{"formula": "YLuBi2O8", "sg": "C2", "xc": "SevenNet-0 (machine-learned potential)", "formation energy [eV per atom]": -2.0}
{"formula": "SrAl", "sg": "P63/mmc", "case": "(10-10) surface, 11.6 Å film", "xc": "PBEsol", "density of states within about 0.2 eV of the Fermi level [states/eV per atom]": 0.927}